Computed values

Calculations on Ba14SrPt (Amm2) with r2SCAN yield an average Ba Bader charge of 0.18 e, an average Sr Bader charge of -0.40 e and an average Pt Bader charge of -2.07 e.